{"compound": "single Co adatom on W-substituted Cu(100) (W in 1/4 of the top layer)", "method": "RPBE", "remark": "not checked against measurements; the adatom is metastable, as it's lower once it enters or rearranges the surface; the adatom is partly embedded, or the surface buckles under it; probably depends on the cell's size; the added element's arrangement is assumed", "hopping diffusion barrier along the second easiest direction [eV]": 0.601}
{"compound": "single Ge adatom on clean GaN(10-10)", "method": "r2SCAN+rVV10", "remark": "this method missed its lab check on barriers; a lower site may have been missed; the adatom is metastable, as it's lower once it enters or rearranges the surface; relaxed in another spin state, of nearly the same energy; the program warned about an electronic state; assumes that the spin changes freely along the path", "hopping diffusion barrier along the second easiest direction [eV]": 1.622}